Calculated properties

Task: estimate the r²SCAN result for interstitial V in ZrN [Fm-3m].
Answer: partial charge on vanadium from Bader analysis 0.81 e, magnetic moment on the V atom 0 Bohr magnetons, relaxation volume 18.8 Å^3, minimum V-N distance 1.96 Å and minimum V-Zr distance 2.07 Å

Task: estimate the rev-vdW-DF2 result for an ordered monolayer of the thiol C18H38S (R-SH → RS* + ½ H2, R = octadecyl) on bare Ru(0001) (3.97 molecules per nm², 1 per cell) (remark: this kind of calculation missed its lab check).
Answer: coating thickness t (highest atom of the surface before coating to highest atom of the monolayer, H ignored) 17.8 Å

Q: What does r2SCAN+rVV10 give for the band of the Si-H stretch of SiH bonded to three Si (4 modes per cell) beside the reacting site before the step GeCl4(g) → GeCl3* + Cl* (at two bonded surface atoms (bare Si and bare Si)) on otherwise hydrogen-terminated Si(110) surface (1.3 nm² supercell) (remark: not checked against measurements)?
A: The IR band intensity per simulation cell (electric field along the surface normal) is 39 km/mol.

Q: What does rev-vdW-DF2//r2SCAN+rVV10 give for the etch reaction ZrO2(s) + 4 CH3SH(g) → Zr(SCH3)4(g) + 2 H2O(g) of ZrO₂ bulk phase [P21/c] (remark: only r2SCAN+rVV10 has a lab check's verdict)?
A: The overall reaction energy, normalised to the number of atoms removed is 3.18 eV.

Q: What does r²SCAN give for Hf at the Σ13 (320)[001] STGB in fcc Cu (one segregated atom for every 0.69 nm² of boundary) (remark: not checked against measurements)?
A: The solute energy at the fracture surface, left in place after cleavage, relative to substitutional solution in bulk Cu (negative = segregates) is -0.07 eV.

Task: estimate the HSE06 ΔSCF on r2SCAN geometries result for an O atom (neighbours Ga at 1.80 Å (which has 4 O), Ga at 1.95 Å (5 O), In at 2.14 Å (5 O); 2.65 Å from the defect) at interstitial H (charge -1; as H on metal; nearest metals In at 1.9 Å, In at 1.9 Å, In at 2.8 Å, Ga at 3.0 Å and Ga at 3.1 Å) in amorphous mixed oxide of indium, gallium and zinc in the atomic proportions 2:3:1 (remark: not checked against measurements; a learned potential made the glass; usually not the lowest form at this charge; includes a lasting rearrangement of the glass; without the cell's charged background, about 0.2 eV higher per unit of positive charge).
Answer: XPS chemical shift ΔEb of the O 1s level relative to its mean in the defect-free film -1.03 eV

Q: What does DLPNO-CCSD(T)/CBS//B3LYP-D4 plus ωB97M-V/SMD solvation give for the aqueous oxidation of the Si-Sb bond of SiH2(OH)-SbH2 (a cluster model of antimony-doped silicon) by ClO⁻ (3 further explicit waters, etchant at 1 mol/L, an alternative to the lowest path found, multistep oxidation) (remark: this method missed its lab check; only the oxidant's O transfer was searched, and its Cl transfer may be much faster)?
A: The Gibbs free energy of activation ΔG‡ at 25 °C for the greatest climb from the reactants or any previously reached minimum is 39.3 kJ/mol.

Q: What does r2SCAN+rVV10 give for the reaction Ti(OiPr)4 → Ti(OiPr)3* + OiPr* (dissociative adsorption) on bare monoclinic ZrO2(-111) (1.33 nm² cell)?
A: The ZPE correction to the pre-reaction adsorption energy is 0.02 eV and the ZPE correction to the reaction energy, separated reactants to product is 0.00 eV.

Q: What does G0W0@ωB97X-D3(BJ)//ωB97X-D3(BJ) give for gaseous Ru(PhEt)(C4H6) (name: (butadiene)(ethylbenzene)ruthenium) (remark: not checked against measurements)?
A: The binding energy of occupied level 25 counted down from the HOMO, degenerate levels counted once is 23.9 eV, the binding energy of occupied level 26 counted down from the HOMO, degenerate levels counted once is 24.9 eV and the binding energy of occupied level 27 counted down from the HOMO, degenerate levels counted once is 26.8 eV.

Q: What does HSE give for Li in an interstitial position (Liᵢ) in monoclinic Al₇N₈Sc [Cm] (alloy with an ordered atomic arrangement) (remark: a lower state may be missing; a further charge may be stable; this method missed its lab check)?
A: The q_max (stable charge states) is 1 e and the lowest stable defect charge state is 0.00 e.

Task: estimate the r²SCAN result for a Si vacancy near the interface of a HfO₂/SiO₂ stack on Si(110) (4.4 Å inside the Si from Si/SiO₂ interface 1 (top (110) face of Si), site with 4 bonds to Si) (remark: one site in one model; one charge is only metastable; a nearby site is lower; a lower state of another sort isn't counted; the same calculation in HSE06 missed its lab check).
Answer: ε(+2/+1) − E_VBM, Si -0.32 eV and ε(+1/0) − E_VBM, Si -0.09 eV

Q: What does r²SCAN give for a freestanding 0.7-nm-thick (01-11)-oriented thin film of trigonal NTa₂ [P-3m1] ([11-2-3] transport at 300 K, 9 atomic layers, two Ta-terminated surfaces with an as-cut outer Ta–N interlayer distance of 0.18 Å) (remark: not checked against measurements)?
A: The Sharvin conductance per width GSh/W at a Fermi-level offset of -0.2 eV is 4.24 G₀/nm, the Sharvin conductance per width GSh/W at a Fermi-level offset of -0.1 eV is 4.67 G₀/nm, the Sharvin conductance per width GSh/W at a Fermi-level offset of +0.1 eV is 4.28 G₀/nm and the Sharvin conductance per width GSh/W at a Fermi-level offset of +0.2 eV is 4.29 G₀/nm.

Q: What does rev-vdW-DF2 give for SiH2I2 adsorbed on Si-terminated Mo3Si(110) precovered with 8.9 Si per nm² (1.35 nm² cell)?
A: The I-Si bond length of the adsorbed species is 2.46 Å and the Si-H bond length of the adsorbed species is 1.49 Å.

Task: estimate the r2SCAN on r2SCAN+rVV10 geometries result for a surface O atom (bonded to H and Si, and to Hf of the adsorbate; level with the adsorbate-free surface's top heavy atom) beside the adsorbed product of the step O-Hf(OEt)3* → O-HfH(OEt)2* + MeCH=O (earlier: Hf(OEt)4 monomer binds at O-H and loses OEt as EtOH) on OH-terminated α-cristobalite SiO₂(101) bearing 4.9 single Si–OH groups per square nanometer (surface concentration Γ = 0.61 nm⁻²) (remark: the product may have lower forms).
Answer: Bader atomic charge q(O) in the electronic ground state -1.48 e and final-state Bader charge of O, including the core-hole charge -0.90 e

Task: estimate the HSE06 on r2SCAN geometries result for an In atom (bonded to 6 O; 3.79 Å from the defect) at an O vacancy (charge 0; the missing O was bonded to 4 In; nearest metals In at 2.0 Å, In at 2.0 Å, In at 2.5 Å, In at 2.6 Å and In at 3.3 Å) in amorphous InZnO_x (In/Zn = 2/1) (remark: such values missed their lab check, which had only other elements; a learned potential made the glass; it may ionize in a larger cell; includes a lasting rearrangement of the glass).
Answer: ¹¹⁵In NQCC (C_Q) 179 MHz

Task: estimate the r2SCAN on r2SCAN+rVV10 geometries result for the reaction Si-C + H2 → Si-H + H-C of one molecule with one Si-C bond in amorphous Si₄₆N₃₂C₂₆H₂₈ (SiCN:H, [H] = 21 at.%) (reaction at one 1.9 Å bond selected for a low product state, where the attacked Si has 2 N and 2 C ligands and the departing C binds 3 Si at 110° and 117° to that bond) (remark: not checked against measurements; the glass is a bond-switching model; this glass's gap and easiest reactions may be those of defects).
Answer: insertion energy of the intact molecule from the gas phase to a site beside the bond in the empty glass 0.89 eV